Relaxed structures from a DFT study of these cases:
- an O vacancy with 2 N in place of 2 O beside it near the interface of amorphous HfO2 on amorphous SiO2
- an O vacancy near the interface of amorphous HfO2 on amorphous SiO2

They can include metastable forms and reference structures, such as a clean host or a free molecule. Learned potentials proposed many of the starting structures, and made any amorphous part.

A periodic cell (Hf40N2O147Si35, charge +3, net moment 1 μB), relaxed in r2SCAN:
224
Lattice="11 0 0 0 11 0 0 0 24.3671" pbc="T T T"
Hf 7.94 7.407 0.073
Hf 3.166 10.86 0.125
Si 7.974 2.403 0.178
O 7.029 3.734 0.239
O 0.513 8.734 0.264
O 1.139 3.342 0.533
Hf 4.257 7.735 0.763
O 7.012 1.271 0.922
O 9.332 2.82 0.999
Hf 10.607 4.769 1.041
O 1.502 0.321 1.206
O 6.179 8.152 1.208
Hf 10.725 10.349 1.165
O 8.957 8.748 1.338
O 8.732 5.884 1.353
Hf 7.232 10.124 1.458
O 3.917 0.939 1.777
O 3.243 9.267 1.877
O 9.057 0.192 1.973
Hf 2.183 2.168 2.013
O 0.698 5.967 2.215
O 3.522 6.764 2.415
O 4.252 3.445 2.451
Hf 5.681 2.012 2.58
O 0.251 9.149 2.827
O 7.418 3.054 2.933
O 5.781 10.834 2.86
O 0.266 1.671 2.958
Hf 9.304 1.97 3.03
O 9.868 4.232 3.138
Hf 7.929 5.022 3.054
Hf 1.746 7.738 3.154
O 7.595 9.29 3.321
O 1.721 3.627 3.396
Hf 9.379 8.385 3.356
Hf 3.714 10.512 3.438
O 6.026 5.575 3.55
Hf 4.043 5.141 3.595
O 2.611 1.1 3.884
Hf 0.466 5.09 4.246
O 8.373 6.745 4.176
O 8.247 0.717 4.342
O -0.001 7.199 4.349
O 2.766 8.843 4.517
O 5.512 1.708 4.563
O 2.272 6.069 4.579
Hf 6.681 10.301 4.802
Hf 1.194 2.118 4.931
O 10.064 2.469 5.157
O 4.672 10.3 5.204
O 3.981 3.961 5.315
O 9.424 9.176 5.269
O 7.665 4.519 5.36
O 6.225 8.335 5.415
O 4.574 6.404 5.504
Hf 6.645 6.366 5.521
O 0.354 0.297 5.569
O 1.347 3.969 5.841
O 10.262 5.384 5.935
Hf 9.281 0.468 6.039
Hf 9.986 7.416 6.141
Hf 4.236 8.459 6.098
Hf 4.585 2.245 6.216
Hf 9.104 3.772 6.441
Hf 2.861 5.238 6.548
O 2.55 1.678 6.557
O 7.389 10.771 6.657
O 8.198 6.857 6.962
O 0.564 8.162 7.135
Hf 0.944 10.204 7.076
O 8.513 1.966 7.166
O 6.028 2.976 7.458
O 3.451 7.042 7.538
O 2.841 9.633 7.482
O 4.946 0.676 7.588
O 9.987 10.435 7.717
O 5.242 8.898 7.87
O 3.531 3.784 7.967
O 1.37 5.719 8.047
O 5.995 5.857 8.035
Hf 6.887 1.105 8.184
O 0.324 3.141 8.318
Hf 2.074 2.277 8.422
O 9.065 4.378 8.419
O 1.103 0.508 8.583
Hf 1.915 7.646 8.71
Hf 7.934 6.056 8.812
Hf 4.155 10.413 8.986
Hf 5.307 4.032 9.185
Hf 5.126 7.459 9.236
Hf 0.07 4.782 9.352
O 9.852 6.622 9.451
O 8.588 1.123 9.591
O 6.256 10.544 9.62
Hf 10.359 0.001 9.68
O 3.413 1.305 9.652
O 7.179 7.709 9.745
O 0.675 9.137 9.657
O 3.462 8.546 9.764
O 6.243 2.309 9.888
O 4.149 5.843 9.953
O 7.077 4.7 10.119
Hf 8.201 2.963 10.439
O 1.378 6.604 10.495
O 1.523 3.92 10.668
O 9.287 9.457 10.669
Hf 10.62 7.845 10.761
Hf 7.273 9.394 10.816
O 0.002 1.276 10.986
O 4.158 3.641 10.974
O 9.922 3.935 10.967
Hf 2.944 5.255 11.365
O 5.43 8.405 11.385
O 4.071 10.606 11.432
Hf 4.041 1.708 11.56
Hf 0.303 2.884 12.096
O 8.067 2.251 12.251
Si 4.3 9.236 12.278
O 10.467 6.951 12.48
O 2.354 1.994 12.582
O 7.184 10.691 12.633
O 5.518 1.7 12.868
O 2.894 8.611 12.869
Si 7.051 1.344 13.077
O 3.764 5.769 13.131
N 7.92 8.353 13.167
O 0.64 4.346 13.575
O 5.168 9.467 13.678
O 0.154 1.751 13.775
Si 6.764 9.519 13.79
O 1.855 10.735 13.888
Si 1.672 1.322 13.967
Si 10.393 7.321 14.018
N 8.564 7.605 14.124
O 7.763 4.922 14.168
Si 2.01 9.167 14.16
O 0.516 8.485 14.252
Si 4.531 5.73 14.542
O 7.506 1.369 14.626
O 5.924 6.711 14.607
Si 7.487 6.41 14.776
O 5.034 4.215 14.873
Si 0.049 4.569 15.041
O 10.572 6.148 15.099
O 2.522 2 15.152
O 7.366 9.866 15.218
O 9.675 3.688 15.443
O 2.82 9.009 15.543
Si 8.185 4.183 15.56
Si 7.856 0.309 15.797
O 3.65 6.198 15.83
O 9.41 0.331 16.165
O 7.044 3.388 16.325
Si 5.411 3.557 16.317
O 8.097 5.832 16.329
O 0.94 4.263 16.352
O 4.757 2.102 16.506
Si 3.173 1.758 16.615
Si 3.358 9.753 16.879
O 4.96 9.931 16.903
O 2.812 0.256 17.027
O 0.383 1.693 17.055
O 7.043 0.497 17.157
Si 4.188 6.05 17.371
Si 10.097 0.852 17.537
Si 1.004 3.13 17.52
O 4.931 4.6 17.466
O 5.314 7.193 17.574
O 2.573 2.805 17.703
Si 6.134 10.396 17.9
Si 8.619 5.921 17.989
O 2.876 8.926 18.145
O 8.81 4.379 18.292
O 9.922 6.79 18.259
O 6.977 9.041 18.255
O 9.194 1.896 18.391
O 3.091 6.33 18.525
O 10.314 10.598 18.529
Si 6.336 7.641 18.736
O 7.435 6.487 18.85
O 0.215 3.564 18.87
Si 9.636 3.259 19.132
Si 2.571 7.747 19.18
O 5.702 0.089 19.293
O 1.013 7.657 19.397
Si 10.496 7.332 19.706
Si 9.707 10.28 20.011
O 5.731 7.699 20.206
O 9.737 8.676 20.176
O 8.18 10.756 20.211
Si 6.734 0.402 20.51
O 3.255 8.175 20.595
O 6.9 1.991 20.737
O 9.252 3.196 20.688
O 10.333 6.222 20.887
O 10.624 0.073 21.08
Si 4.568 7.547 21.303
Si 7.94 2.888 21.593
O 4.149 6.035 21.66
O 6.061 10.743 21.818
O 7.282 4.296 22.019
O 0.874 7.62 22.356
Si 0.219 0.454 22.524
O 0.783 1.989 22.519
Si 10.538 6.632 22.471
O 5.194 8.341 22.599
O 2.392 4.176 22.687
O 1.522 10.4 22.784
Si 3.694 5.131 22.942
O 8.297 2.097 22.978
O 9.221 7.395 22.976
Si 5.989 9.716 23.031
O 4.915 4.098 23.192
Si 1.414 8.783 23.323
Si 1.804 2.864 23.431
Si 6.431 4.609 23.367
O 10.759 5.434 23.558
O 7.417 9.419 23.735
O 10.251 0.157 23.752
O 6.541 6.152 23.759
O 2.974 8.792 23.789
O 2.944 1.838 23.978
O 3.554 6.132 24.188
O 5.136 10.333 24.278

A periodic cell (Hf40N2O147Si35, charge +2), relaxed in r2SCAN:
224
Lattice="11 0 0 0 11 0 0 0 24.3671" pbc="T T T"
Si 7.976 2.437 0.148
O 6.997 3.739 0.066
Hf 7.955 7.442 0.05
Hf 3.239 10.804 0.236
O 0.79 8.681 0.488
O 1.117 3.362 0.556
O 7.04 1.302 0.912
Hf 4.282 7.619 0.899
O 9.288 2.883 1.04
Hf 10.548 4.735 1.075
O 6.184 8.12 1.174
Hf 10.766 10.314 1.197
O 1.504 0.328 1.303
O 9.011 8.77 1.333
O 8.65 5.91 1.384
Hf 7.274 10.177 1.452
O 3.924 0.927 1.865
O 3.376 9.328 1.858
O 9.095 0.218 1.96
Hf 2.208 2.211 2.045
O 0.585 5.991 2.248
O 4.188 3.4 2.443
O 3.39 6.759 2.498
Hf 5.646 1.994 2.651
O 7.369 3.056 2.934
O 0.165 9.185 2.932
O 5.806 10.848 2.882
O 0.237 1.807 3
Hf 9.249 1.983 3.055
Hf 7.819 5.032 3.058
O 9.773 4.242 3.172
Hf 1.606 7.719 3.188
Hf 9.313 8.337 3.349
O 7.542 9.223 3.259
O 1.788 3.764 3.366
Hf 3.671 10.533 3.482
Hf 3.826 5.046 3.62
O 5.883 5.512 3.553
O 2.551 1.13 3.946
O 8.265 6.709 4.213
O 8.155 0.675 4.316
Hf 0.349 5.099 4.265
O 10.874 7.192 4.39
O 2.674 8.861 4.466
O 5.341 1.744 4.599
O 2.132 6.103 4.645
Hf 6.651 10.177 4.797
Hf 1.084 2.092 4.964
O 9.917 2.424 5.173
O 4.66 10.208 5.174
O 9.237 9.135 5.273
O 3.803 3.954 5.353
O 7.531 4.464 5.375
O 6.138 8.245 5.387
O 0.208 0.281 5.538
Hf 6.495 6.287 5.501
O 4.454 6.343 5.581
O 1.173 3.951 5.793
O 10.096 5.368 5.928
Hf 9.135 0.489 6.052
Hf 4.101 8.382 6.07
Hf 9.766 7.37 6.165
Hf 4.384 2.248 6.266
Hf 8.981 3.741 6.465
O 2.371 1.688 6.641
Hf 2.662 5.204 6.611
O 7.267 10.736 6.663
O 8.006 6.766 7.026
Hf 0.81 10.148 7.003
O 8.306 1.954 7.165
O 0.346 8.128 7.186
O 2.742 9.681 7.194
O 4.81 0.61 7.454
O 3.147 7.025 7.543
O 5.81 2.943 7.567
O 9.852 10.419 7.683
O 5.041 8.777 7.85
O 1.062 5.629 7.933
O 3.304 3.74 8.031
Hf 6.686 1.073 8.166
O 0.066 3.011 8.153
O 5.699 5.78 8.225
O 8.834 4.331 8.422
O 1.037 0.313 8.606
Hf 1.825 2.213 8.578
Hf 1.589 7.477 8.8
Hf 3.888 10.36 8.759
Hf 7.691 6.003 8.904
Hf 5.056 4.015 9.284
Hf 10.805 4.662 9.3
Hf 4.803 7.408 9.318
O 5.953 10.541 9.532
O 8.361 1.014 9.607
O 3.321 1.154 9.67
O 6.892 7.689 9.714
O 3.144 8.604 9.668
Hf 10.16 10.769 9.659
O 9.506 6.41 9.777
O 0.347 8.927 9.76
O 5.985 2.223 10.011
O 3.758 5.862 10.076
O 6.901 4.607 10.233
O 1.357 3.568 10.385
O 1.01 6.234 10.36
Hf 8.018 2.848 10.481
O 8.973 9.349 10.592
Hf 6.985 9.415 10.706
O 9.803 3.711 10.908
O 10.889 1.001 10.964
O 3.952 3.615 11.01
Hf 10.347 7.729 11.048
Hf 2.495 5.048 11.412
O 5.242 8.36 11.376
Hf 4.177 1.625 11.497
O 4.162 10.617 11.851
Hf 0.222 2.62 11.991
O 8.141 2.16 12.309
O 2.375 1.943 12.456
O 0.639 7.368 12.503
Si 4.406 9.192 12.54
O 7.345 10.599 12.608
O 5.627 1.685 12.876
N 9.331 7.857 12.972
Si 7.123 1.242 13.135
O 0.708 4.367 13.105
N 7.877 7.945 13.118
O 3.193 5.518 13.188
O 3.09 8.526 13.194
Si 7.063 6.543 13.54
O 5.511 6.525 13.62
O 1.773 10.69 13.678
O 0.288 1.815 13.822
O 5.528 9.255 13.783
Si 7.122 9.4 13.756
Si 1.798 1.274 13.87
Si 10.798 7.506 13.873
O 7.836 5.263 13.956
Si 4.284 5.621 14.322
Si 2.115 9.258 14.305
Si 0.11 4.586 14.611
O 7.527 1.164 14.683
O 4.951 4.199 14.705
O 0.712 8.563 14.724
O 10.758 6.163 14.756
O 9.672 3.806 14.891
O 2.778 1.753 15.049
O 7.864 9.661 15.131
Si 8.349 4.559 15.377
O 3.051 9.485 15.585
O 3.888 6.376 15.697
Si 8.042 0.137 15.816
O 7.179 3.613 15.939
O 0.965 4.172 15.926
Si 5.566 3.639 16.113
O 9.569 0.346 16.195
O 4.982 2.168 16.41
O 8.599 5.776 16.415
Si 3.394 1.85 16.545
O 0.58 1.696 16.945
O 7.146 0.195 17.123
Si 3.365 9.943 17.082
Si 1.12 3.21 17.226
Si 4.463 6.152 17.216
O 3.077 0.499 17.34
O 5.089 4.656 17.281
O 4.94 9.786 17.342
O 2.72 3.062 17.383
Si 10.323 0.866 17.521
O 5.713 7.135 17.488
Si 8.971 5.843 17.999
O 2.479 9.034 18.055
Si 6.222 10.338 18.119
O 3.334 6.509 18.306
O 10.378 6.558 18.323
O 9.446 1.895 18.407
O 10.603 10.624 18.511
O 0.391 3.676 18.606
O 8.876 4.351 18.569
O 6.976 9.036 18.699
O 7.92 6.675 18.831
Si 6.57 7.486 18.819
Si 9.899 3.262 19.142
Si 2.721 7.816 19.074
O 5.971 0.304 19.377
O 1.355 7.389 19.738
Si 10.773 7.211 19.762
Si 10 10.237 19.977
O 10.048 8.63 20.061
O 5.861 7.054 20.198
O 3.689 8.406 20.242
O 8.492 10.77 20.224
Si 7.09 0.524 20.527
O 7.331 2.106 20.667
O 9.738 3.114 20.753
O 10.413 6.203 20.992
O 10.95 10.95 21.085
Si 4.705 7.577 21.191
Si 8.355 2.934 21.594
O 3.858 6.344 21.797
O 6.427 10.977 21.886
O 7.7 4.362 21.965
O 5.407 8.544 22.298
Si 10.58 6.654 22.546
O 0.949 7.593 22.503
Si 0.411 0.36 22.563
O 0.942 1.905 22.591
O 5.119 4.239 22.686
O 2.512 4.16 22.775
Si 3.804 5.163 22.917
O 1.716 10.324 22.942
O 8.515 2.12 23.009
O 9.32 7.513 23.029
Si 6.104 9.851 22.959
Si 6.611 4.661 23.131
Si 1.884 2.862 23.515
O 6.685 6.199 23.547
Si 1.583 8.69 23.468
O 10.715 5.437 23.624
O 10.373 0.003 23.719
O 3.166 8.619 23.821
O 7.451 9.465 23.793
O 5.17 10.465 24.144
O 2.994 1.876 24.178
O 3.868 5.904 24.349

A periodic cell (Hf40N2O147Si35, charge +2), relaxed in r2SCAN:
224
Lattice="11 0 0 0 11 0 0 0 24.3671" pbc="T T T"
O 6.989 3.728 0.134
Hf 7.972 7.414 0.065
Si 7.948 2.407 0.182
Hf 3.209 10.805 0.21
O 0.67 8.705 0.408
O 1.128 3.319 0.555
Hf 4.278 7.658 0.862
O 6.996 1.284 0.95
O 9.286 2.847 1.038
Hf 10.582 4.723 1.084
O 6.192 8.094 1.21
Hf 10.742 10.327 1.207
O 1.514 0.303 1.271
O 8.697 5.869 1.372
O 8.987 8.749 1.36
Hf 7.234 10.133 1.468
O 3.916 0.916 1.849
O 3.3 9.285 1.899
O 9.05 0.193 1.965
Hf 2.183 2.162 2.044
O 0.637 5.962 2.262
O 4.192 3.407 2.469
O 3.443 6.75 2.474
Hf 5.647 1.989 2.644
O 7.375 3.046 2.949
O 0.205 9.16 2.911
O 5.778 10.826 2.901
O 0.228 1.679 2.983
Hf 9.264 1.957 3.052
Hf 7.876 5.011 3.054
O 9.81 4.219 3.182
Hf 1.671 7.719 3.201
O 7.557 9.249 3.307
O 1.692 3.644 3.408
Hf 9.336 8.354 3.374
O 5.95 5.526 3.548
Hf 3.683 10.51 3.49
Hf 3.948 5.088 3.62
O 2.566 1.096 3.936
O 8.301 6.715 4.183
O 8.194 0.682 4.341
Hf 0.394 5.08 4.287
O 10.921 7.183 4.398
O 2.725 8.835 4.528
O 5.417 1.72 4.612
O 2.194 6.071 4.614
Hf 6.653 10.238 4.82
Hf 1.134 2.098 4.965
O 9.996 2.432 5.173
O 4.652 10.271 5.232
O 3.904 3.946 5.338
O 9.312 9.15 5.291
O 7.603 4.487 5.391
O 6.165 8.294 5.417
Hf 6.568 6.322 5.499
O 4.508 6.378 5.525
O 0.292 0.271 5.604
O 1.273 3.964 5.836
O 10.181 5.376 5.991
Hf 9.212 0.446 6.051
Hf 4.177 8.438 6.125
Hf 9.883 7.4 6.187
Hf 4.479 2.231 6.284
Hf 9.046 3.729 6.476
O 2.45 1.693 6.626
Hf 2.781 5.229 6.566
O 7.32 10.743 6.678
O 8.071 6.828 6.968
Hf 0.874 10.201 7.132
O 8.404 1.934 7.153
O 0.475 8.153 7.153
O 5.925 2.95 7.542
O 3.314 7.046 7.517
O 2.778 9.668 7.458
O 4.891 0.626 7.575
O 9.884 10.409 7.728
O 5.15 8.841 7.91
O 3.426 3.774 7.974
O 1.268 5.677 8.031
O 0.112 3.126 8.137
O 5.828 5.823 8.102
Hf 6.798 1.075 8.201
Hf 1.91 2.323 8.507
O 8.872 4.321 8.45
O 0.972 0.53 8.625
Hf 1.798 7.586 8.734
Hf 7.774 6.029 8.811
Hf 4.068 10.398 8.988
Hf 5.152 4.035 9.232
Hf 10.902 4.731 9.259
Hf 4.974 7.424 9.309
O 9.717 6.578 9.378
O 8.483 1.162 9.605
O 3.347 1.31 9.587
O 0.558 9.109 9.641
O 6.191 10.521 9.626
O 3.31 8.544 9.748
Hf 10.217 10.974 9.684
O 7.062 7.662 9.77
O 6.056 2.271 9.996
O 3.9 5.853 9.978
O 6.931 4.691 10.17
O 1.427 3.753 10.403
Hf 8.071 2.984 10.471
O 1.187 6.518 10.49
O 9.153 9.43 10.644
Hf 10.477 7.81 10.708
Hf 7.161 9.342 10.847
O 9.848 3.898 10.929
O 10.903 1.183 11.022
O 4.035 3.673 10.995
O 5.285 8.361 11.341
O 4.017 10.604 11.341
Hf 2.697 5.181 11.41
Hf 4.132 1.716 11.463
Hf 0.267 2.829 12.009
Si 4.218 9.258 12.24
O 8.016 2.303 12.289
O 2.366 2.009 12.419
O 10.318 7.164 12.491
O 7.234 10.721 12.63
O 2.83 8.641 12.838
O 5.496 1.663 12.888
Si 7.041 1.353 13.121
O 3.566 5.79 13.081
N 7.596 8.194 13.07
O 0.846 4.47 13.246
O 5.132 9.569 13.576
O 0.257 1.878 13.771
Si 6.73 9.558 13.754
O 1.904 10.819 13.809
Si 1.778 1.404 13.864
O 7.709 5.241 13.944
Si 7.294 6.786 14.022
Si 10.35 7.499 14.056
Si 1.994 9.255 14.132
O 0.484 8.664 14.253
Si 4.417 5.776 14.449
O 5.723 6.796 14.373
N 8.63 7.801 14.378
O 7.497 1.35 14.658
O 4.959 4.271 14.733
Si 0.122 4.642 14.711
O 9.662 3.856 14.802
O 10.839 6.237 14.913
O 2.7 2.074 14.986
O 7.22 9.887 15.218
Si 8.285 4.516 15.308
O 2.873 9.11 15.471
Si 7.793 0.281 15.831
O 3.634 6.255 15.793
O 7.139 3.599 15.989
Si 5.519 3.666 16.142
O 0.864 4.154 16.065
O 9.351 0.237 16.197
O 4.882 2.201 16.409
O 8.597 5.691 16.389
Si 3.298 1.861 16.475
O 2.892 0.375 16.912
O 0.39 1.634 16.921
Si 3.301 9.825 16.861
O 4.889 9.885 17.111
O 6.983 0.484 17.19
Si 0.995 3.106 17.297
O 5.024 4.657 17.336
Si 4.282 6.108 17.288
Si 10.125 0.811 17.5
O 2.585 2.895 17.497
O 5.45 7.202 17.51
Si 8.868 5.81 17.984
O 2.558 9.004 18.011
Si 6.103 10.413 18.016
O 10.253 6.553 18.347
O 9.254 1.876 18.355
O 3.187 6.431 18.433
O 6.943 9.095 18.429
O 10.414 10.6 18.532
O 0.263 3.557 18.677
O 8.767 4.358 18.651
O 7.746 6.668 18.677
Si 6.466 7.581 18.707
Si 2.64 7.826 19.1
Si 9.743 3.197 19.154
O 5.774 0.175 19.402
O 1.2 7.569 19.687
Si 10.65 7.233 19.767
Si 9.825 10.216 20.004
O 9.851 8.607 20.104
O 5.869 7.293 20.177
O 3.564 8.391 20.319
O 8.311 10.733 20.256
Si 6.891 0.454 20.546
O 7.121 2.038 20.712
O 9.571 2.982 20.755
O 10.396 6.186 20.994
O 10.783 10.941 21.103
Si 4.661 7.585 21.193
Si 8.197 2.845 21.607
O 3.912 6.253 21.713
O 6.241 10.902 21.915
O 7.608 4.298 21.991
O 5.308 8.46 22.416
Si 0.332 0.376 22.547
Si 10.599 6.622 22.548
O 0.967 7.56 22.479
O 0.896 1.913 22.556
O 2.48 4.152 22.765
O 5.074 4.191 22.802
Si 3.773 5.154 22.905
O 1.642 10.336 22.883
O 8.391 2.047 23.026
Si 6.051 9.774 23.016
O 9.337 7.47 23.053
Si 6.573 4.63 23.195
Si 1.519 8.717 23.427
Si 1.865 2.838 23.485
O 10.756 5.408 23.628
O 6.676 6.171 23.592
O 10.338 0.069 23.756
O 3.092 8.685 23.836
O 7.444 9.421 23.78
O 2.987 1.833 24.104
O 3.796 5.978 24.291
O 5.179 10.353 24.275

A periodic cell (Hf40N2O147Si35, charge +1, net moment 1 μB), relaxed in r2SCAN:
224
Lattice="11 0 0 0 11 0 0 0 24.3671" pbc="T T T"
Hf 8.008 7.521 0.11
Si 8.023 2.452 0.245
O 7.151 3.828 0.176
Hf 3.434 10.717 0.244
O 1.348 3.209 0.503
O 6.989 1.369 0.935
Hf 4.396 7.504 0.934
O 1.093 8.624 0.939
O 9.357 2.82 1.136
O 6.227 8.213 1.092
O 1.719 0.293 1.331
Hf 10.863 4.381 1.252
O 9.069 8.926 1.261
Hf 7.246 10.201 1.38
Hf 10.814 10.544 1.532
O 3.714 9.339 1.835
O 4.09 0.909 1.872
O 8.509 6.41 1.892
O 8.942 0.259 1.971
Hf 2.4 2.137 2.02
O 0.657 5.914 2.257
O 4.131 3.399 2.545
O 3.412 6.737 2.513
Hf 5.67 1.99 2.752
O 0.056 1.311 2.931
O 5.916 10.851 2.946
O 7.355 3.087 3.025
Hf 1.476 7.719 3.054
O 7.469 9.062 3.143
O 10.992 9.192 3.056
Hf 9.136 1.921 3.15
O 1.344 3.492 3.204
O 9.753 4.218 3.184
Hf 9.191 8.124 3.184
Hf 7.83 5.081 3.31
Hf 3.769 10.481 3.479
Hf 3.945 5.129 3.722
O 5.907 5.51 3.684
O 2.558 1.076 3.879
Hf 0.316 5.058 4.308
O 10.814 7.127 4.317
O 2.656 8.819 4.339
O 8.094 0.594 4.373
O 2.126 5.972 4.632
O 8.226 6.666 4.553
O 5.259 1.695 4.651
Hf 1.017 1.947 4.842
Hf 6.756 9.944 4.798
O 4.744 10.057 5.14
O 9.88 2.321 5.155
O 9.005 9.075 5.219
O 3.715 3.821 5.306
O 0.15 0.16 5.489
O 6.11 8.062 5.469
O 7.553 4.396 5.56
O 4.421 6.191 5.633
O 1.112 3.804 5.739
O 10.068 5.329 5.944
Hf 6.478 6.154 5.903
Hf 4.057 8.296 6.034
Hf 9.106 0.381 6.089
Hf 9.608 7.347 6.118
Hf 4.298 2.137 6.321
O 2.266 1.534 6.546
Hf 9.088 3.625 6.588
Hf 2.586 5.054 6.574
O 7.254 10.614 6.701
Hf 0.855 10.04 6.915
O 0.322 8.031 7.075
O 2.78 9.636 7.094
O 8.314 1.843 7.269
O 8.01 6.854 7.316
O 3.008 6.901 7.441
O 4.779 0.456 7.46
O 5.755 2.772 7.634
O 9.866 10.241 7.626
O 4.986 8.594 7.849
O 3.255 3.559 7.907
O 0.966 5.404 7.965
O 10.879 2.915 8.079
O 5.745 5.675 8.116
Hf 6.652 0.87 8.194
O 8.854 4.477 8.39
Hf 1.704 2.116 8.453
O 1.02 0.178 8.56
Hf 1.423 7.288 8.697
Hf 3.864 10.248 8.823
Hf 7.663 5.925 9.145
Hf 4.562 7.181 9.21
Hf 4.98 3.829 9.262
Hf 10.668 4.506 9.387
O 3.261 1.238 9.472
O 2.943 8.426 9.455
O 5.89 10.32 9.577
Hf 10.192 10.539 9.601
O 8.224 0.609 9.713
O 0.303 8.72 9.73
O 3.578 5.534 9.797
O 5.825 1.99 10.121
O 6.845 4.303 10.132
O 9.36 6.231 10.203
O 1.247 3.371 10.307
O 0.86 6.066 10.361
O 6.44 7.184 10.359
O 9.071 9.176 10.612
Hf 7.696 2.558 10.927
O 9.603 3.281 10.899
O 10.877 0.703 10.995
Hf 7.304 10.011 11.006
O 3.875 3.485 11.051
O 3.58 10.396 11.095
Hf 10.48 7.608 11.236
O 4.334 7.699 11.326
Hf 4.011 1.506 11.39
Hf 2.378 4.937 11.395
Hf 0.189 2.38 11.901
Si 5.997 7.546 11.963
Si 4.037 9.174 12.008
O 7.599 0.594 12.146
O 5.685 9.319 12.232
O 2.267 1.73 12.424
O 1.203 7.447 12.371
N 7.562 8.173 12.451
O 7.16 2.882 12.784
O 0.757 4.241 12.866
O 5.174 1.136 12.988
O 3.199 5.617 12.996
O 5.652 6.485 13.123
Si 6.732 1.397 13.313
N 9.977 7.869 13.304
O 3.409 8.957 13.433
O 0.224 1.782 13.807
Si 0.537 7.472 13.855
Si 8.446 7.992 13.943
Si 1.782 1.394 13.983
Si 4.423 5.842 13.984
O 9.454 4.509 14.194
O 1.911 10.852 14.316
Si 0.095 4.584 14.361
O 4.898 4.4 14.52
O 7.324 0.921 14.718
O 0.571 6.084 14.669
Si 2.523 9.432 14.693
O 7.964 6.665 14.774
O 8.162 9.356 14.771
O 2.781 2.2 14.95
O 1.27 8.465 14.901
Si 8.423 5.18 15.274
O 4.057 6.753 15.294
Si 7.891 10.696 15.626
O 0.487 3.767 15.7
O 7.164 4.232 15.715
Si 5.564 4.072 15.956
O 3.492 9.507 15.969
O 9.229 0.146 16.399
O 4.978 2.614 16.393
Si 3.402 2.203 16.454
O 9.33 5.353 16.595
O 6.714 10.375 16.66
Si 4.337 6.587 16.895
O 0.398 1.504 17.022
Si 0.852 3.081 17.114
O 4.977 5.101 17.068
O 3.158 0.787 17.16
O 2.461 3.225 17.292
O 5.465 7.601 17.445
Si 3.389 10.231 17.415
Si 10.092 0.745 17.621
O 3.054 6.891 17.841
Si 9.002 5.718 18.12
O 7.687 6.597 18.154
Si 6.297 10.267 18.196
O 2.28 9.418 18.272
O 4.718 10.115 18.282
O 9.259 1.864 18.458
O 0.157 3.65 18.476
O 10.245 6.547 18.678
Si 6.5 7.488 18.688
O 10.452 10.569 18.678
O 7.002 9.006 18.937
O 6.723 0.563 19.028
O 8.706 4.389 18.984
Si 2.622 7.988 18.981
Si 9.769 3.204 19.212
O 1.367 7.452 19.791
Si 10.816 7.176 20.03
O 5.917 6.869 20.067
O 3.751 8.258 20.116
Si 10.086 10.171 20.21
O 10.053 8.566 20.364
Si 7.275 0.573 20.535
O 8.692 10.826 20.658
O 9.827 2.962 20.829
O 7.348 2.139 20.886
Si 4.769 7.448 21.066
O 10.645 6.103 21.242
O 0.18 10.778 21.238
O 6.287 10.828 21.572
Si 8.47 2.919 21.729
O 3.951 6.233 21.747
O 7.912 4.391 22.095
O 5.457 8.432 22.172
O 1.127 1.747 22.628
Si 0.544 0.22 22.733
O 2.686 4.036 22.716
O 5.305 4.209 22.702
Si 10.706 6.478 22.816
Si 6.157 9.773 22.773
Si 3.947 5.084 22.892
O 1.062 7.412 22.923
O 8.604 2.098 23.137
Si 6.762 4.69 23.206
O 9.452 7.371 23.198
O 1.798 10.154 23.168
Si 2.119 2.72 23.456
O 6.762 6.223 23.631
O 7.511 9.443 23.629
Si 1.697 8.567 23.806
O 10.73 5.225 23.861
O 3.315 8.507 23.908
O 10.52 10.964 23.924
O 5.301 10.479 23.974
O 3.244 1.78 24.126
O 3.952 5.802 24.335
